Calculated properties

ordered Ta0.25Nb0.75 (space group Fm-3m) ((001)-plane biaxial strain: -1%) was studied in PW91, where its DOS within ~0.2 eV of EF equals 1.442 states/eV per atom and its average band velocity magnitude at EF equals 5.341 10⁵ m/s.
CaMoO6Pb2 (space group Fm-3m) was studied in PBE (remark: doubtful), where its hole effective mass (harmonic mean over directions) equals 2.011 m_e.